| compound | space group | functional | remark | result |
|---|---|---|---|---|
| Ni5GeP | P4/mmm | DFT-r2SCAN | metallic, and in good metals electrons carry most of the heat | ratio of bulk modulus to shear modulus 2.65; longitudinal speed of sound 6.16 km s⁻¹; v_t 3.09 km s⁻¹; Debye velocity 3.46 km s⁻¹; Debye temperature 460 K; κ_L,min 1.4 W/(m·K) |
| cesium hexafluoroarsenate (CsAsF₆) | R3̄, rhombohedral | DFT-r2SCAN | - | mean atomic volume 17 Å³ per atom |